{"formula": "thermal ALD of TiSi2 on silicon-terminated TiSi2(111) (C54 structure) with Ti(CH3CH(CH3)O)4 as the titanium precursor followed by SiH3N(CH3)2 as the co-reactant", "case": "doses: 10 Pa for 2 s then 100 Pa for 10 s, with 5 s purges", "xc": "a mean-field microkinetic model on r²SCAN+rVV10//rev-vdW-DF2 (worse than guessing on published processes)", "remark": "this model missed its lab check; the model has no sink for the precursor's carbon, so any that stays limits growth; saturation is unsure, as dense layers rebuild the surface; no growth of TiSi2, with solid SiC favoured; that may be false, as this functional puts deposition too far uphill", "net Si GPC at 200 °C [atoms/nm²]": 0.00, "net Ti GPC at 200 °C [atoms/nm²]": 0.00, "net Si GPC at 300 °C [atoms/nm²]": 0.00, "net Ti GPC at 300 °C [atoms/nm²]": 0.00, "net Si GPC at 400 °C [atoms/nm²]": 0.00, "net Ti GPC at 400 °C [atoms/nm²]": 0.00}
{"formula": "BCl3 adsorbed on Si(100)-(2×1), with one F on each dimer atom", "case": "coverage 0.85 per nm², reacted: split into BFCl2 (with F from the surface, unbound) and Cl (on Si), 1 B-Cl bond opened", "xc": "HSE06-D3//r²SCAN+rVV10", "remark": "not checked against measurements; other products may be lower", "ΔE_ads, reactive, from the gas phase (exothermic < 0) [eV]": -0.79}
{"formula": "amorphous SiO2 surface with an OH density of 4.1 nm⁻²", "case": "(cyclopentadienyl)tris(dimethylamido)hafnium adsorbed on a full inhibitor layer of trimethoxy(phenyl)silane (bound by SiPh(OMe)3 + H* → SiC8H11O2* + CH4O; 2.1 per nm²), cell footprint 1.45 nm²", "xc": "r²SCAN+rVV10", "remark": "one patch of a glass that a learned potential made; the slab has a lower form", "d(H_mol···O_inh), shortest [Å]": 2.41, "height of the precursor's Hf relative to the undisturbed layer's topmost non-H atom [Å]": 1.6, "Bader net charge of the adsorbate [e]": 0.01}
{"formula": "CH4 adsorbed on bare In0.5Ga0.5As(110)", "case": "coverage 0.69 per nm², intact", "xc": "HSE06-D3//r²SCAN+rVV10", "remark": "the same calculation in r2SCAN+rVV10 missed its lab check; the alloy is an ordered stand-in", "binding energy to the surface (negative if bound) [eV]": -0.25}